Calculated properties

* monoclinic Zn2Ni2O5 (Cm): r²SCAN+U (remark: the magnetic order is undecided) magnetic moment 0.1 μB per atom
* tetragonal Ca2TiF6 (I4/mmm): r²SCAN+U (remark: the magnetic order is undecided) magnetic moment 0.2 μB per atom
* Ba6MgF14 (R-3): r2SCAN atomic volume 18 Å³ per atom
* W3Ru3Cd (Cm): r2SCAN atomic volume 16 Å³ per atom